Within r2SCAN+rVV10, tetragonal Cu2Mn4WTe8 (copper manganese tungsten telluride) (P-42m) is found to have a mean atomic volume of 28.3 Å^3/atom.
Within PBEsol+DMFT at 600 K with a fixed double counting, cubic Mn3AlB (manganese aluminum boride) (Pm-3m) (double counting: fixed, bands: pbesol, kelvin: 600) is found to have a minimum of the magnetic-ion character at the VBM and at the CBM (DMFT, 0 if gapless or if the gap is set by a wide band) of 0.00 %.
C15 Co2Lu was studied in r2SCAN, where its formation energy from the elements equals -0.19 eV/atom.
Within r2SCAN with independent particles and HSE06's gap, at long wavelengths, triclinic C28H2O10N28S4 (P-1) (gap: HSE06, wavelength: 589, thickness: 500) is found to have a zero-frequency IPA refractive index n(0) of 1.90 and an independent-particle birefringence Δn in the long-wavelength limit of 0.734.
Within r2SCAN, by a search for non-collinear orders, InIr2O6 (P21/m) is found to have a total magnetic moment allowing for noncollinear order of 0.00 μB per formula unit.
orthorhombic BNiO4Zn (Pnma) was studied in r2SCAN+U (remark: the magnetic order is undecided), where its maximum on-site magnetic moment equals 1.03 μ_B, its saturation magnetic polarisation Js equals 0.19 T and its FM stabilisation energy against the most favourable competing order equals 1 meV per magnetic atom.
triclinic GeSi2Sn (P-1) was studied in r2SCAN, where its density equals 4.22 g cm⁻³, its formation energy with respect to competing phases equals 54 meV atom⁻¹, its energy of cohesion equals 4.06 eV/atom and its density of states at the Fermi level equals 0.12 per eV per atom.
tetragonal MnTa2O6 (manganese tantalum oxide) (P42/mnm) was studied in r2SCAN+U, where its formation energy from the elements equals -2.99 eV/atom.
Within HSE06, Ga4VO8 (C2/m) (remark: the magnetic order is undecided) is found to have a maximum on-site magnetic moment of 0.80 μ_B, a saturation magnetic polarisation Js of 0.08 T and a FM stabilisation energy against the most favourable competing order of 0.0 meV per magnetic atom.
monoclinic GeO5W (Cc) was studied in r2SCAN+rVV10, where its density equals 7.30 g cm⁻³, its formation energy with respect to competing phases equals 89 meV atom⁻¹, its energy of cohesion equals 5.87 eV/atom and its density of states at the Fermi level equals 0.06 per eV per atom.
Within r2SCAN+rVV10, monoclinic Ge2MoS7 (P21/m) is found to have a mean atomic volume of 19.7 Å^3/atom.
Hg4SiO4 (C2/m) was studied in r2SCAN+rVV10, where its formation energy from the elements equals -1.21 eV/atom.